compound & symmetry & case & functional & remark & result & experiment \\
\hline
TaNiGe (tantalum nickel germanide) & Pnma, no. 62 & (112) face, slab: large & DFT-r2SCAN & - & r²SCAN adsorption energy of H -1.13 eV; r²SCAN adsorption energy of N -2.31 eV; r²SCAN adsorption energy difference ΔE_H* − ΔE_N* 1.18 eV & - \\
LaMn2P2 & I4/mmm & - & DFT-r2SCAN & - & bulk modulus B 79 GPa & - \\
MnAuSn & F-43m & (111) surface & DFT-r2SCAN & - & adsorption energy of the undissociated NH$_3$ molecule with the r²SCAN meta-GGA -0.98 eV & - \\
Ta-Ni compound TaNi$_5$ & Cmmm, no. 65 & (131) face, without spin polarization & r2SCAN+rVV10 & - & surface energy per unit area 2.7 J m-2 & - \\
YCoW$_2$O$_8$ (yttrium cobalt tungsten oxide) & P2, no. 3 & - & r2SCAN+U & - & formation energy from the elements -2.4 eV/atom & - \\
suredaite (PbSnS$_3$) & - & - & r2SCAN+rVV10 & - & bulk modulus B 37 GPa & - \\
BiScO$_4$ (bismuth scandium oxide) & P2/c, no. 13 & oxygen-site vacancy & r2SCAN, against HSE06's band edges & - & donor transition level below the conduction band minimum 0.88 eV; acceptor ionisation energy (E$_A$ − E$_V$) 2.46 eV & - \\
Li-Cu-Sn compound Li$_2$CuSn & F$\bar{4}$3m, no. 216 & - & r2SCAN+rVV10 & - & Wulff shape elongation 1; flatness of the equilibrium crystal shape 1; Wulff-averaged surface energy 0.825 J m-2; formation energy of a 5-nanometer particle -0.227 eV/atom & - \\
Zr2ReIn & P4/mmm & - & DFT-r2SCAN & - & magnetic moment per atom 0.0 μB/atom & - \\
Ti$_5$NbC$_4$ (titanium niobium carbide) & C2/m, no. 12 & interstitial helium & DFT-r2SCAN & - & binding energy E$_b$ of one inserted He atom -2.43 eV; lattice volume expansion due to a single helium interstitial 4.7 Å³; change in the cell's net magnetic moment due to a single helium interstitial -1.64 μB & - \\
CaIn$_5$O$_8$ (calcium indium oxide) & F$\bar{4}$3m, no. 216 & - & DFT-r2SCAN & - & atomic volume 14 Å3/atom & - \\
NdFeO3 & Pnma & - & DFT-HSE06 & 4f levels left out & calculated band-gap energy 3.6 eV & optical gap 2.06 eV (orthorhombic) \\
In$_2$Ti$_2$O$_7$ (indium titanium oxide) & C2/m, no. 12 & (20$\bar{1}$) face & DFT-r2SCAN & - & surface energy per unit area 1.1 J m-2 & - \\
MgZrO$_3$ (magnesium zirconium oxide) & R3c, no. 161 & - & r2SCAN+rVV10 & - & mass density 4.76 g/cm³; energy above the lowest-energy combination of other phases 55 meV atom⁻¹; cohesive energy 6.70 eV/atom & - \\
Nb$_5$Si$_3$ (niobium silicide) & I4/mcm, no. 140 & (112) face, slab: large & RPBE & - & adsorption energy of atomic hydrogen at the GGA-RPBE level -1.02 eV & - \\
Nb-Mo compound Nb$_3$Mo & Fm$\bar{3}$m, no. 225 & (110) face, slab: large & RPBE & - & adsorption energy of atomic oxygen at the GGA-RPBE level -1.999 eV & - \\